First-principles data

Crystal & Symmetry & Case & Method & Result \\
\hline
In5Ga2AsSb6 & Cm, #8 & Al on the Ga site (next to 1 As and 3 Sb), 1 out of 6 & r2SCAN meta-GGA & lattice constant a 7.812 Å; lattice constant b 4.503 Å; lattice constant c 25.96 Å; mean distance from the doped site to its 4 nearest neighbours 2.671 Å; change in volume per atom 0.051 % \\
TaIrAl & P-62m, #189 & neutral Al-on-Ta antisite, 27-atom cell, chemical potentials of the pure elements & DFT (PBEsol) & defect formation energy -0.10 eV \\